DFT results

Compound	Case	Method	Remark	Result
Ga on Al's site near the interface of Al2O3 on Al0.25Ga0.75N(0001)	4.8 Å into the amorphous Al2O3 from interface 1, the Ga face, (0001), of Al0.25Ga0.75N against Al2O3, at a site bonded to 4 O	HISS	one site in one model; a metastable level in HSE06; the same calculation in HSE06 missed its lab check	E(-1/-2) − EV, with EV of Al0.25Ga0.75N 3.91 eV
sapphire (Al2O3)	Pb substitutional on Al, charge 0, spin 1/2, about C3 symmetry, nucleus: Al with 6 O at 1.88 to 1.96 Å, 2.96 Å from the atom with the most spin	DD-PBE0 on HSE06 geometries	-	²⁷Al nuclear quadrupole coupling constant (NQCC) 2.10 MHz; atomic spin population (Voronoi partitioning) -0.001 electrons